First-principles data

r2SCAN meta-GGA predicts that parafransoletite (Ca3Be2(HPO4)2(PO4)2·4H2O) has an optical permittivity ε_opt of 2.52, an ionic contribution to the dielectric constant of 4.73, an index of refraction (n) of 1.59, an optical anisotropy Δn of 0.030, an optical reflectivity at photon energies below Eg of 0.052 and an αe of 30.7 Å³ per formula unit. In the lab, it shows a refractive index of 1.564 (parafransoletite, at 589 nm, middle principal value).

HSE06 hybrid DFT gives In2Ga4O9 (P-3c1) an optical permittivity ε_opt of 3.99, an index of refraction (n) of 2.00, an optical anisotropy Δn of 0.036, an optical reflectivity at photon energies below Eg of 0.111 and an αe of 19.0 Å³ per formula unit.

r2SCAN+U and HSE06 predicts that FePO4·H2O (C2/c) has an optical permittivity ε_opt of 3.27, an ionic contribution to the dielectric constant of 6.42, an index of refraction (n) of 1.81, an optical anisotropy Δn of 0.224, an optical reflectivity at photon energies below Eg of 0.083 and an αe of 9.03 Å³ per formula unit.

HSE06 hybrid DFT gives BaMgMnTe3 (Cmcm) an optical permittivity ε_opt of 6.95, an index of refraction (n) of 2.64, an optical anisotropy Δn of 0.125, an optical reflectivity at photon energies below Eg of 0.202 and an αe of 29.4 Å³ per formula unit.

HSE06 hybrid DFT gives Sr2Cu2ZrS5 (C2/m) an optical permittivity ε_opt of 6.65, an index of refraction (n) of 2.58, an optical anisotropy Δn of 0.285, an optical reflectivity at photon energies below Eg of 0.195 and an αe of 32.3 Å³ per formula unit.

HSE06 hybrid DFT predicts that Ga2Ti2O7 (P21/c) has an optical permittivity ε_opt of 3.70, an index of refraction (n) of 1.92, an optical anisotropy Δn of 0.090, an optical reflectivity at photon energies below Eg of 0.100 and an αe of 15.6 Å³ per formula unit.

r2SCAN+U and HSE06 gives Mg2CrV3O8 (R-3) an optical permittivity ε_opt of 4.11, an ionic contribution to the dielectric constant of 6.50, an index of refraction (n) of 2.03, an optical anisotropy Δn of 0.041, an optical reflectivity at photon energies below Eg of 0.115 and an αe of 18.1 Å³ per formula unit.

r2SCAN meta-GGA gives SrCa2S3 (Immm) an optical permittivity ε_opt of 4.48, an ionic contribution to the dielectric constant of 6.75, an index of refraction (n) of 2.12, an optical anisotropy Δn of 0.002, an optical reflectivity at photon energies below Eg of 0.128 and an αe of 18.9 Å³ per formula unit.

HSE06 hybrid DFT gives RuSeS (Pmn21) an optical permittivity ε_opt of 13.0, an index of refraction (n) of 3.60, an optical anisotropy Δn of 0.348, an optical reflectivity at photon energies below Eg of 0.320 and an αe of 9.66 Å³ per formula unit.

HSE06 hybrid DFT predicts that Zn2Ni11O13 (Immm) has an optical permittivity ε_opt of 4.98, an index of refraction (n) of 2.23, an optical anisotropy Δn of 0.009, an optical reflectivity at photon energies below Eg of 0.145 and an αe of 32.7 Å³ per formula unit.

r2SCAN+U and HSE06 gives BaTi3(BO3)4 (C2) an optical permittivity ε_opt of 3.86, an ionic contribution to the dielectric constant of 10.7, an index of refraction (n) of 1.96, an optical anisotropy Δn of 0.090, an optical reflectivity at photon energies below Eg of 0.106 and an αe of 25.3 Å³ per formula unit.

r2SCAN and r2SCAN+rVV10 predicts that Tl3SbS4 (P-1) has an optical permittivity ε_opt of 7.49, an ionic contribution to the dielectric constant of 15.0, an index of refraction (n) of 2.74, an optical anisotropy Δn of 0.080, an optical reflectivity at photon energies below Eg of 0.216 and an αe of 36.0 Å³ per formula unit.

HSE06 hybrid DFT gives YInO3 (P63cm) an optical permittivity ε_opt of 3.79, an index of refraction (n) of 1.95, an optical anisotropy Δn of 0.030, an optical reflectivity at photon energies below Eg of 0.103 and an αe of 8.06 Å³ per formula unit.

r2SCAN meta-GGA gives beta-ZnP2O6 an optical permittivity ε_opt of 2.48, an ionic contribution to the dielectric constant of 3.76, an index of refraction (n) of 1.58, an optical anisotropy Δn of 0.008, an optical reflectivity at photon energies below Eg of 0.050 and an αe of 9.41 Å³ per formula unit. Experimentally, ZnP2O6 (amorphous) has a refractive index of 1.526 (at 546.06 nm, melt-quenched glass).

r2SCAN+U and HSE06 gives Mg2FeTa2O8 (C2/c) an optical permittivity ε_opt of 3.86, an ionic contribution to the dielectric constant of 10.1, an index of refraction (n) of 1.97, an optical anisotropy Δn of 0.076, an optical reflectivity at photon energies below Eg of 0.106 and an αe of 17.1 Å³ per formula unit.

r2SCAN and r2SCAN+rVV10 predicts that PbTe2 (Pa-3) has an optical permittivity ε_opt of 13.8, an ionic contribution to the dielectric constant of 11.8, an index of refraction (n) of 3.71, an optical anisotropy Δn of 0.000, an optical reflectivity at photon energies below Eg of 0.332 and an αe of 21.9 Å³ per formula unit.